Simulation summary

At the transition-state theory on ωB97M-V//r2SCAN+rVV10 level, the reaction Ru(acac)2(CO)2 → RuC12H14O6* (in which its C bonds to the surface's O; Ru(acac)2(CO)2 = bis(acetylacetonato)dicarbonylruthenium) on amorphous TiO2 with 4.1×10¹⁴ OH/cm² (1.46 nm² surface unit cell, gas-phase pressure of 10 Pa) (remark: r2SCAN+rVV10 missed its lab check on sticking probabilities; a lower, reacted state exists; one patch of a glass that a learned potential made; the product can fall back, so it assumes a further step that takes 1 s; with estimated vibrations) shows a log10 of the net rate per site in s⁻¹, ignoring competing reactions (150 °C) of -12.9, a log10 of the net rate per site in s⁻¹, ignoring competing reactions (250 °C) of -13.7, a log10 of the net rate per site in s⁻¹, ignoring competing reactions (350 °C) of -14.3 and a log10 of the net rate per site in s⁻¹, ignoring competing reactions (450 °C) of -14.7.
At the rev-vdW-DF2//r2SCAN+rVV10 level, the reaction HfCp(NMe2)3 → Hf(C5H5)(NMe2)2* + NMe2* (HfCp(NMe2)3 = (cyclopentadienyl)tris(dimethylamido)hafnium) at a full inhibitor layer of butyl(dimethylamino)dimethylsilane (bound by SiMe2(nBu)(NMe2) → SiC8H20N* + ½ H2; 1.9 per nm²) on pristine Ru(0001) (1.57 nm² supercell) (remark: not checked against measurements; a product has no bond to the surface, and might desorb; other bonds change too; the inhibitors move aside, over an unknown barrier) shows a reaction energy (from the separated reactants to the adsorbed products) of 0.75 eV.
According to HSE06-D3(BJ)//r2SCAN+rVV10, the reaction Mo(PhEt)(PhEt·H)* + H2 → MoH(PhEt)* + PhEt·H2 on β-Si3N4(0001) with 6.0 OH and 6.0 NH per nm², carrying the product of O-H* + Mo(PhEt)2 → O-Mo(PhEt)(PhEt·H)* (1.50 nm² supercell) (remark: not checked against measurements; the reference surface relaxed to a lower form; the slab has a lower form; the surface rearranged as it relaxed) has a reaction energy (from the separated reactants to the adsorbed products) of 0.48 eV, a reaction energy (from the separated reactants to the separated products) of 0.79 eV and a desorption energy of the gaseous product of 0.30 eV.
At the RPBE//r2SCAN+rVV10 level, the reaction C5H7O2* + H2O → Hacac + OH* at a full inhibitor layer of acetylacetone (enol) (bound by Hacac → C5H7O2* + H*; 2.6 per nm²) on clean TiSi2(001) with the C54 structure (1.57 nm² supercell) (remark: r2SCAN+rVV10 missed its lab check on layers' densities and losses; a structure isn't fully relaxed; the slab has a lower form) shows a reaction energy (from the separated reactants to the adsorbed products) of 0.19 eV and a desorption energy of the gaseous product of 0.15 eV.
At the transition-state theory on HSE06-D3(BJ)//r2SCAN+rVV10 level, the reaction [C4H9S]* + Ru(tmm)(CO)3 → [C4H9S]Ru(tmm)(CO)2* + CO (Ru(tmm)(CO)3 = tricarbonyl(trimethylenemethane)ruthenium) at a full inhibitor layer of butanethiol (bound by BuSH + NH2* → C4H9S* + NH3; 3.4 per nm²) on NH2/H-terminated Si(100)-(2×1) (one of each per dimer, all NH2 on the same side of the dimer row) (1.18 nm² surface unit cell, gas-phase pressure of 10 Pa) (remark: not checked against measurements; a spectator ligand has slipped on or left its metal; an unconfirmed saddle; with estimated vibrations) shows a Arrhenius activation energy of the reaction from the adsorbed state (250 °C) of 2.17 eV, a log10 of the rate constant of the reaction from the adsorbed state in s⁻¹ (250 °C) of -7.2, a log10 of the reverse rate constant in s⁻¹ (250 °C) of 2.9 and a log10 of the reaction probability per collision (250 °C) of -21.2.
According to transition-state theory on r2SCAN+rVV10, the reaction [C6H6N]* + MoO2Cl2 → Cl* + [C6H6N]MoO2Cl at a full inhibitor layer of aniline (bound by aniline + NH2* → C6H6N* + NH3; 3.8 per nm²) on aminated m-HfO2(001) (3.8 μ-NH2 and 3.8 μ-OH per nm²) (1.06 nm² surface unit cell, gas-phase pressure of 10 Pa) (remark: not checked against measurements; an unconfirmed saddle; the slab has a lower form; with estimated vibrations) has a log10 of the net rate per site in s⁻¹, ignoring competing reactions (250 °C) of -5.5, a log10 of the net rate per site in s⁻¹, ignoring competing reactions (400 °C) of -4.4 and a log10 of the net rate per site in s⁻¹, ignoring competing reactions (550 °C) of -3.7.
According to transition-state theory on r2SCAN+rVV10, the reaction C6H11O* + H* → C6H12O at a full inhibitor layer of 3-hexyne (bound by hexyne + H* → C6H11*; 3.1 per nm²) on TiN(111) surface with a full O monolayer at bulk-continuation N sites, one in three O present as O-H (1.62 nm² supercell) (remark: this method missed its lab check on layers' densities and losses; the loss may only thin the layer) has a log10 of the net rate per site in s⁻¹, ignoring competing reactions (150 °C) of -10.0, a log10 of the net rate per site in s⁻¹, ignoring competing reactions (250 °C) of -4.4, a log10 of the net rate per site in s⁻¹, ignoring competing reactions (350 °C) of -1.0 and a log10 of the net rate per site in s⁻¹, ignoring competing reactions (450 °C) of 1.1.
At the r2SCAN+rVV10 level, the reaction HfCl4 → HfCl3* + Cl* at a full inhibitor layer of phenol (bound by phenol → C6H5O* + ½ H2; 2.7 per nm²) on pristine W(110) (1.48 nm² supercell) (remark: not checked against measurements) shows a reaction energy (from the separated reactants to the adsorbed products) of -1.43 eV.
According to optB88-vdW//r2SCAN+rVV10, the reaction O-H* + Hf(NMe2)4 → O-Hf(NMe2)3* + HNMe2 (Hf(NMe2)4 = tetrakis(dimethylamido)hafnium) at a full inhibitor layer of (dimethylamino)trimethylsilane (bound by SiMe3(NMe2) + H* → SiC3H9* + C2H7N; 2.3 per nm²) on hydroxylated rutile SnO2(110), with 4.7 terminal OH and 4.7 bridging OH per nm² (1.29 nm² cell) (remark: not checked against measurements; from a constrained structure, not a true saddle; may be too low, as electrons probably enter the slab's coarsely sampled conduction band; sensitive to the slab's thickness) has a transition-state energy (relative to the separated reactants) of 1.53 eV and an activation barrier (from the adsorbed state) of 2.37 eV.
According to transition-state theory on rev-vdW-DF2//r2SCAN+rVV10, the reaction Si3H8 → SiH(SiH3)2* + H* on unpassivated, adsorbate-free p(2x2) Ge(100) with asymmetric surface dimers (1.28 nm² surface unit cell, gas-phase pressure of 10 Pa) (remark: this method missed its lab check on sticking probabilities; a lower path may exist) has a Arrhenius activation energy of the reaction from the adsorbed state (250 °C) of 0.47 eV, a log10 of the rate constant of the reaction from the adsorbed state in s⁻¹ (250 °C) of 8.7, a log10 of the reverse rate constant in s⁻¹ (250 °C) of -2.4 and a log10 of the reaction probability per collision (250 °C) of -4.5.
According to transition-state theory on r2SCAN+rVV10, the reaction Cu(hfac)2 → Cu(hfac)* + hfac* (Cu(hfac)2 = bis(hexafluoroacetylacetonato)copper) at a full inhibitor layer of butanethiol (bound by BuSH → C4H9S* + ½ H2; 6.1 per nm²) on pristine Cu(111) (1.48 nm² surface unit cell, gas-phase pressure of 10 Pa) (remark: not checked against measurements; a surface atom is drawn up, over an unknown barrier; from a constrained structure, not a true saddle; with estimated vibrations) has a log10 of the prefactor of the reaction from the adsorbed state in s⁻¹ (250 °C) of 14.0 and a log10 of the rate constant of the reaction from the adsorbed state in s⁻¹ (250 °C) of -10.2.
At the ωB97M-V//r2SCAN+rVV10 level, Mo(CO)6 adsorbed on a full inhibitor layer of trimethoxy(phenyl)silane (bound by SiPh(OMe)3 + H* → SiC8H11O2* + CH4O; 1.8 per nm²), less one molecule per cell, on amorphous Al2O3 with 7.2×10¹⁴ OH/cm² (1.11 nm² supercell) (remark: not checked against measurements; one patch of a glass that a learned potential made; the slab has a lower form) shows a molecular adsorption energy (negative if bound) of -0.86 eV.
According to r2SCAN+rVV10, the reaction Si-H* + Ru(EtCp)2 → Si-Ru(EtCp)* + EtCpH (Ru(EtCp)2 = bis(ethylcyclopentadienyl)ruthenium) on (2×1)-reconstructed Si0.5Ge0.5(100) with each dimer atom capped by one H (1.22 nm² supercell) (remark: this method missed its lab check on barriers; a lower path may exist; one random arrangement of the alloy) has an activation barrier (from the adsorbed state) of 1.63 eV and a transition-state energy (relative to the separated reactants) of 0.97 eV.
According to optB88-vdW//r2SCAN+rVV10, the reaction Ru(tmm)(CO)3 → C7H5O3Ru* + H* (by C-H scission; Ru(tmm)(CO)3 = tricarbonyl(trimethylenemethane)ruthenium) on pristine Ta(110) (1.23 nm² supercell) (remark: r2SCAN+rVV10 missed its lab check on barriers) has a transition-state energy (relative to the separated reactants) of -6.08 eV.
According to r2SCAN+rVV10, (tert-butylimido)tris(dimethylamido)tantalum adsorbed on a full inhibitor layer of (dimethylamino)trimethylsilane (bound by SiMe3(NMe2) + H* → SiC3H9* + C2H7N; 2.8 per nm²) on amorphous SiO2 with 4.1 OH per nm² (1.45 nm² cell) (remark: not checked against measurements; one patch of a glass that a learned potential made; the slab has a lower form) has a molecular adsorption energy (negative if bound) of -0.67 eV.
At the transition-state theory on rev-vdW-DF2//r2SCAN+rVV10 level, the reaction N-H* + Si(nPr)(OMe)3 → N-Si(nPr)(OMe)2* + MeOH (Si(nPr)(OMe)3 = trimethoxy(propyl)silane) on AlN(0001) fully covered by NH2 and NH3 in a 3:1 ratio, one per top Al site (1.00 nm² surface unit cell, gas-phase pressure of 10 Pa) (remark: this method missed its lab check on sticking probabilities; a higher saddle may lie on the way; an unconfirmed saddle; from a constrained structure, not a true saddle; the polar slab has an unscreened field) shows a Arrhenius activation energy of the reaction from the adsorbed state (250 °C) of 1.99 eV, a log10 of the rate constant of the reaction from the adsorbed state in s⁻¹ (250 °C) of -10.2, a log10 of the reverse rate constant in s⁻¹ (250 °C) of 2.8 and a log10 of the reaction probability per collision (250 °C) of -22.5.
At the rev-vdW-DF2//r2SCAN+rVV10 level, the reaction Ru(tmm)(CO)3 → C7H5O3Ru* + H* (by C-H scission; Ru(tmm)(CO)3 = tricarbonyl(trimethylenemethane)ruthenium) at a full inhibitor layer of trimethoxy(propyl)silane (bound by Si(nPr)(OMe)3 → SiC6H15O3* + ½ H2; 1.4 per nm²) on pristine Co(0001) (1.47 nm² supercell) (remark: not checked against measurements; the inhibitors move aside, over an unknown barrier) shows a reaction energy (from the separated reactants to the adsorbed products) of -2.19 eV.
According to transition-state theory on optB88-vdW//r2SCAN+rVV10 (no better than guessing on published processes), the initial uptake of tetrakis(dimethylamido)molybdenum with no inhibitor on a-WO3 vs. a-SiO2 substrate pair (the former modeling W native oxide with 4.1 OH/nm², the latter with 4.1 OH/nm²) (at 10 Pa precursor) (remark: r2SCAN+rVV10 missed its lab check on sticking probabilities; first steps on ideal surfaces, not a film's selectivity; one patch of a glass that a learned potential made; the slab has a lower form; this approach missed its lab check on selectivity; uptake on SiO2 may be too high) has a log10 of the uptake rate on oxidised W over that on SiO2 (150 °C) of 0.0, a log10 of the uptake rate on oxidised W over that on SiO2 (250 °C) of 0.0 and a log10 of the uptake rate on oxidised W over that on SiO2 (350 °C) of 0.0.
At the transition-state theory on r2SCAN+rVV10 level, the reaction HfCl4 → HfCl4* (between the inhibitors) at a full inhibitor layer of (dimethylamino)trimethylsilane (bound by SiMe3(NMe2) → SiC5H14N* + ½ H2; 2.0 per nm²) on pristine Rh(111) (0.99 nm² surface unit cell, gas-phase pressure of 10 Pa) (remark: not checked against measurements; from a constrained structure, not a true saddle; r2SCAN+rVV10's magnetism here may be an artefact; the inhibitors move aside, over an unknown barrier; the top may be a constrained point on the way into the layer; with estimated vibrations) shows a Arrhenius activation energy of the reaction from the adsorbed state (250 °C) of 0.52 eV, a log10 of the prefactor of the reaction from the adsorbed state in s⁻¹ (250 °C) of 12.5, a log10 of the rate constant of the reaction from the adsorbed state in s⁻¹ (250 °C) of 7.5, a log10 of the reverse rate constant in s⁻¹ (250 °C) of -3.3 and a log10 of the reaction probability per collision (250 °C) of -3.2.
At the transition-state theory on r2SCAN+rVV10 level, the reaction [C4H11O3Si]H* + MoO2Cl2 → [C4H11O3Si]MoO2Cl* + HCl at a full inhibitor layer of butyltrihydroxysilane (bound by Si(nBu)(OH)3 → SiC4H11O3* + ½ H2; 5.2 per nm²) on pristine Mo(110) (1.54 nm² surface unit cell, gas-phase pressure of 10 Pa) (remark: not checked against measurements; from a constrained structure, not a true saddle; the adsorbed precursor is ionized, so this holds only at about one per cell; the reference layer relaxed to a lower form; the top may be a constrained point on the way into the layer; with estimated vibrations) shows a Arrhenius activation energy of the reaction from the adsorbed state (400 °C) of 1.39 eV, a log10 of the prefactor of the reaction from the adsorbed state in s⁻¹ (400 °C) of 11.8 and a log10 of the rate constant of the reaction from the adsorbed state in s⁻¹ (400 °C) of 1.4.
At the transition-state theory on rev-vdW-DF2//r2SCAN+rVV10 level, the reaction RuCp2 → Ru(C5H5)* + C5H5* (RuCp2 = bis(cyclopentadienyl)ruthenium) on a-MoO3 surface (4.1 OH nm⁻²) representing the native oxide of molybdenum (1.46 nm² surface unit cell, gas-phase pressure of 10 Pa) (remark: this method missed its lab check on sticking probabilities; a higher saddle may lie on the way; a lower path may exist; a structure isn't fully relaxed; an electron probably moves on adsorption; one patch of a glass that a learned potential made; the adsorbed molecule is an ion; the path was followed in a higher electronic state; the saddle covers only part of the step; with estimated vibrations) shows a log10 of the rate constant of the reaction from the adsorbed state in s⁻¹ (250 °C) of -15.7.
At the transition-state theory on rev-vdW-DF2//r2SCAN+rVV10 level, the reaction HfCp(NMe2)3 → Hf(C5H5)(NMe2)2* + NMe2* (HfCp(NMe2)3 = (cyclopentadienyl)tris(dimethylamido)hafnium) on hydroxylated wurtzite ZnO(0001), with 5.6 bridging OH per nm² (1.08 nm² cell, gas at 10 Pa) (remark: this method missed its lab check on sticking probabilities; a lower, reacted state exists; includes a rearrangement of the surface; the adsorbed molecule has a nearly broken bond; the polar slab has an unscreened field; the product can fall back, so it assumes a further step that takes 1 s; the saddle may be that of another motion; with estimated vibrations) shows a log10 of the net rate per site in s⁻¹, ignoring competing reactions (150 °C) of 1.5, a log10 of the net rate per site in s⁻¹, ignoring competing reactions (250 °C) of -0.9, a log10 of the net rate per site in s⁻¹, ignoring competing reactions (350 °C) of -3.9 and a log10 of the net rate per site in s⁻¹, ignoring competing reactions (450 °C) of -6.0.
At the transition-state theory on r2SCAN+rVV10 level, the reaction O-H* + HfCl4 → O-HfCl3* + HCl on hydroxylated hexagonal La2O3(0001), with 10.0 OH per nm² (1.20 nm² cell, gas at 10 Pa) (remark: not checked against measurements; other bonds change too; the slab has a lower form; the surface has many forms, and lower ones may exist) shows a log10 of the prefactor of desorption of the gaseous product in s⁻¹ (250 °C) of 15.3 and a log10 of the rate constant of desorption of the gaseous product in s⁻¹ (250 °C) of 10.1.
At the transition-state theory on rev-vdW-DF2//r2SCAN+rVV10 level, the reaction [C2H3O2]* + MoCl5 → Cl* + [C2H3O2]MoCl4 at a full inhibitor layer of acetic acid (bound by AcOH + OH* → C2H3O2* + H2O; 3.4 per nm²) on amorphous WO3 with an OH density of 4.1 nm⁻², as a model of native W oxide (1.46 nm² surface unit cell, gas-phase pressure of 10 Pa) (remark: not checked against measurements; from a constrained structure, not a true saddle; one patch of a glass that a learned potential made; with estimated vibrations) shows a log10 of the net rate per site in s⁻¹, ignoring competing reactions (250 °C) of -11.2, a log10 of the net rate per site in s⁻¹, ignoring competing reactions (400 °C) of -9.0 and a log10 of the net rate per site in s⁻¹, ignoring competing reactions (550 °C) of -7.6.
According to r2SCAN+rVV10, tetrakis(dimethylamido)zirconium adsorbed on a full inhibitor layer of acetic acid (bound by AcOH + OH* → C2H3O2* + H2O; 4.5 per nm²) on hydroxylated m-ZrO2(-111) slab carrying 4.5 bridging OH per nm² (1.33 nm² supercell) (remark: not checked against measurements) has a molecular adsorption energy (negative if bound) of -1.02 eV.